First-principles data

monoclinic InZnSr₆ (#12), neutral strontium-site vacancy (V_{Sr}) (12-fold site), 32-atom cell, from the pure elements by HSE (remark: doubtful: it includes the strain energy of another functional's geometry) -> E_form 1.0 eV
tetragonal Au₂Pd₉Pt (#123), neutral gold-site vacancy (V_{Au}), 24-atom cell, from the pure elements by GGA-PBEsol -> E_form 1.8 eV
Mg3Ga2GeO8 (Cm), neutral O vacancy (site 1 of 8), 28-atom cell, from the pure elements by MACE-MPA-0+D3(BJ) (machine-learned potential) -> E_form 4.8 eV
tetragonal ZnPt₁₄V (#123), neutral platinum-site vacancy (v_{Pt}) (site 1 of 5), 32-atom cell, from the pure elements by r²SCAN -> E_form 0.6 eV
Sc2ZrGa9 (P4/mmm), neutral Ga vacancy (site 4 of 4), 24-atom cell, from the pure elements by r²SCAN (remark: doubtful) -> E_form 0.4 eV
cubic Ru₄CeP₁₂ (#204), neutral phosphorus on the ruthenium site (P_{Ru}), 34-atom cell, from the pure elements by r²SCAN -> E_form 3.7 eV
rhombohedral InAg₂Au₂ (#160), neutral gold-site vacancy (V_{Au}) (next to 9 Au and 3 In), 35-atom cell, from the pure elements by r²SCAN -> E_form 0.3 eV
rhombohedral TiCaO₃ (#148), neutral oxygen interstitial (Oᵢ), 40-atom cell, from the pure elements by GGA-PBEsol -> E_form 1.0 eV